Computed values

Compound	Space group	Case	Functional	Remark	Result
CsCl-type ThSb	-	-	DFT-PBEsol	-	density of states within about 0.2 eV of the Fermi level 0.986 states/eV per atom; mean Fermi velocity 4.073 10⁵ m/s
SrCaZrTiO6	P-421m	-	rigid-ion Morse (force field)	-	energy relative to the I-4 order 8.255 meV/atom
WN2	P63/mmc, #194	under uniaxial strain of +1.2% in the [0001] direction	PW91	-	theoretical band gap 1.11 eV
cubic VC	-	-	PET-MAD-S 1.6 (machine-learned potential)	without LO-TO splitting	top optical phonon 509 cm-1